Calculated properties

According to GGA-PBEsol, a thin film exposing the (110) face of Pd4AuCu (thickness ~12 Å, Cd replacing the outermost Au atoms) has a workfunction of 5.00 eV.

At the r²SCAN level, the (100) surface of ScMo5 (space group C2/m) (9.6 Å film) shows a workfunction of 3.94 eV.